{"formula": "rhombohedral ZnInGaO4", "sg": "No. 160", "case": "Ce(Zn) defect, ordered model, charge +2, no free-carrier scattering, 1e20 defects/cm³", "xc": "PBEsol (partly with r2SCAN force constants) + T-matrix and Boltzmann transport", "remark": "the same calculation in r2SCAN missed its lab check on dopants that give free carriers; the defect's scattering is probably a little low; the real, disordered material conducts heat much less well", "average inverse relaxation time for phonon-defect scattering at 0.5 THz (force-constant change ΔK only) [ns⁻¹]": 0.25, "average inverse relaxation time for phonon-defect scattering at 1 THz (force-constant change ΔK only) [ns⁻¹]": 4.8, "average inverse relaxation time for phonon-defect scattering at 1.5 THz (force-constant change ΔK only) [ns⁻¹]": 46, "average inverse relaxation time for phonon-defect scattering at 2 THz (force-constant change ΔK only) [ns⁻¹]": 120, "average inverse relaxation time for phonon-defect scattering at 3 THz (force-constant change ΔK only) [ns⁻¹]": 76, "average inverse relaxation time for phonon-defect scattering at 4 THz (force-constant change ΔK only) [ns⁻¹]": 42}
{"formula": "cubic Cu", "sg": "No. 225", "case": "Zn-F pair (Zn on Cu's site and F on Cu's site), 108-site supercell, 4.33 Å apart, on lattice sites 4.37 Å apart, sharing 1 host neighbour", "xc": "r²SCAN", "remark": "this method missed its lab check on indium's pairs in Cu and Ag", "binding energy (positive for attraction) [eV]": -0.004}
{"formula": "methylated silica glass (SiCOH) with three Si atoms per methyl group (simulation cell Si30C10O55H30)", "case": "reaction Si-O + H2S → Si-SH + H-O of one molecule with one Si-O bond, at one 1.62 Å bond picked as typical, with the attacked Si bonded to 4 O, and the leaving O to 2 Si at an angle of 136° to the bond", "xc": "transition-state theory on r2SCAN+rVV10", "remark": "not checked against measurements; the glass is a bond-switching model; the highest of 2 saddles; rough, as the saddle's unstable mode wasn't resolved; no tunnelling or back reaction", "pre-exponential factor including the ZPE term at 25 °C (log10 of the value in s⁻¹)": 10.2, "log₁₀ k (k in s⁻¹, from the reactant complex, 400 °C)": -6.5, "common logarithm of the rate per bond in s⁻¹ at sorption equilibrium with 1 bar of gas at 400 °C": -10.5, "pre-exponential factor including the ZPE term at 400 °C (log10 of the value in s⁻¹)": 10.6, "log₁₀ k (k in s⁻¹, from the reactant complex, 900 °C)": 0.9, "common logarithm of the rate per bond in s⁻¹ at sorption equilibrium with 1 bar of gas at 900 °C": -4.0}
{"formula": "H-transfer step from adsorbed CHCHCCHCH to the Ir(100) surface, CHCHCCHCH* → CHCHCCHC* + H*", "xc": "optB88-vdW//rev-vdW-DF2", "remark": "the same calculation in rev-vdW-DF2 missed its lab check", "transition-state energy relative to the adsorbed reactant [eV]": 1.25}
{"formula": "gas-phase ligand exchange Ir(acac)(cod) + TiCl4 → Ir(cod)Cl + Ti(acac)Cl3", "case": "acac: acetylacetonate, cod: 1,5-cyclooctadiene", "xc": "PBE0-D3(BJ)//ωB97X-D3(BJ)", "remark": "not checked against measurements", "enthalpy of the singlet transition state for step 2 of 2 relative to the separated reactants at 298 K [kJ mol⁻¹]": -0.8}
{"formula": "tetragonal MoSi2", "sg": "No. 139", "case": "vacancy-mediated migration of Fe, on Mo's site, paired with a vacancy of Mo", "xc": "r²SCAN", "remark": "this method missed its lab check; may not be converged with the cell's size; an upper bound", "activation energy for diffusion with a frozen-in vacancy concentration [eV]": 6.22}
{"formula": "the reaction Ti(CH3CH(CH2)O)(CH3CH(CH3)O)3* → Ti(CH3CH(CH3)O)3* + CH3CH(CH2)O* on Si/Ti-terminated Ti5Si3(0001)", "xc": "optB88-vdW//rev-vdW-DF2", "remark": "the same calculation in rev-vdW-DF2 missed its lab check; the program warned about an electronic state; the barrier may be too low, as DFT didn't follow the whole path", "transition-state energy relative to the adsorbed reactant [eV]": 0.32}
{"formula": "wurtzite AlN", "case": "Os(Al) defect, charge +2, spin 1/2, about Cs symmetry, nucleus: N with 1 Os at 1.94 Å and 3 Al at 1.94 to 1.95 Å, 1.94 Å from the atom with the most spin", "xc": "r2SCAN on HSE06 geometries", "local spin population from Voronoi analysis [electrons]": 0.021}
{"formula": "rhombohedral LaAlO3", "sg": "R-3c", "case": "Mg on Al's site next to a vacancy of Al, charge -2", "xc": "r²SCAN", "remark": "such values missed their lab check", "initial-state chemical shift of the oxygen 1s binding energy for one atom 2.8 Å from the centre of the defect, referenced to the perfect lattice [eV]": -0.58, "initial-state chemical shift of the oxygen 1s binding energy for one atom 3.0 Å from the centre of the defect, referenced to the perfect lattice [eV]": -0.96, "initial-state ΔEB(O 1s), defective minus perfect crystal, for a single atom 3.9 Å from the defect centre (lower signed value of 2 site types there) [eV]": -0.85, "initial-state O 1s core-level binding energy shift relative to the pristine crystal for an atom 3.9 Å from the defect center (higher value of 2 inequivalent site types at that distance) [eV]": -0.38}
{"formula": "interstitial O near the interface of amorphous SiO2 on amorphous InGaZnO4", "case": "5.7 Å into the amorphous InGaZnO4 from interface 1, bonded to 1 In + 1 O + 1 Zn at charge +2, bonded to 2 Ga + 1 In + 1 Zn at charge -2", "xc": "HISS", "remark": "one site in one model; a metastable level in HSE06; the defect moves or rebonds away from this site; its depth differs with its charge; the same calculation in HSE06 missed its lab check", "Et − Ev (+1/0), a-InGaZnO4 [eV]": 1.57}
{"formula": "Ge(100)-p(2×2) (clean, buckled dimers)", "case": "Co atom (bonded to 5 C and Co, and to Ge of the surface) of intact adsorbed dicobalt hexacarbonyl tert-butylacetylene, coverage 0.78 per nm²", "xc": "HSE06 ΔSCF on r2SCAN+rVV10 geometries", "remark": "its lab check passed, but had no case like this; partly dissociated, with a bond stretched by over 18%; its calibration, in a metal, may not carry over; less sure for a transition metal in a compound", "Co 2p3/2 binding energy (referenced to the vacuum level of the adsorbate-free surface, calibrated to one measured line) [eV]": 784.97}
{"formula": "hexagonal TaN", "sg": "No. 189", "case": "vacancy-mediated migration of Sc, on Ta's site, paired with a vacancy of Ta", "xc": "r²SCAN", "remark": "this method missed its lab check; may not be converged with the cell's size", "activation energy for diffusion with a frozen-in vacancy concentration [eV]": 4.25}
{"formula": "monoclinic HfO2", "case": "Lu(Hf)-Sn(Hf) pair, charge 0, spin 1/2, about C1 symmetry, nucleus: O with 3 Hf at 2.05 to 2.13 Å, 2.76 Å from the atom with the most spin", "xc": "r2SCAN on HSE06 geometries", "remark": "the sign means little, as η is near 1", "eQV_zz/h at the ¹⁷O nucleus [MHz]": -0.46}
{"formula": "Nb2N", "sg": "P-31m", "case": "Sn migration by the vacancy mechanism, on Nb's site, paired with a vacancy of Nb", "xc": "optB86b-vdW on r2SCAN geometries", "remark": "not checked against measurements; activation energies built on it missed their lab check", "migration barrier within the (001) plane [eV]": 3.51, "upper-bound activation energy for migration in three dimensions [eV]": 3.86, "maximum saddle-point energy of the dopant-moving jumps, with the lowest dopant–vacancy pair as zero [eV]": 1.10}
{"formula": "the reaction CH3OH* → CH2OH* + H* on Ru(10-15) precovered with 1.8 acac per nm²", "case": "1.69 nm² cell, acac: acetylacetonate", "xc": "optB88-vdW//rev-vdW-DF2", "remark": "the same calculation in rev-vdW-DF2 missed its lab check on clean surfaces' barriers", "transition-state energy relative to the adsorbed reactant [eV]": 0.97, "reverse reaction barrier with respect to separately adsorbed products [eV]": 1.14}
{"formula": "α-quartz SiO2", "sg": "P3221", "case": "F on O's site next to S on O's site, charge 0, spin 1/2, about C1 symmetry, nucleus: O with 2 Si at 1.60 to 1.61 Å, 2.97 Å from the atom with the most spin", "xc": "r2SCAN on HSE06 geometries", "remark": "this charge is never the stable one; in a test radical the isotropic part was over 25% off the all-electron value", "isotropic ¹⁷O hyperfine constant A_iso [MHz]": -60.4, "anisotropic ¹⁷O hyperfine coupling constant b (A∥ = a + 2b) [MHz]": -7.50}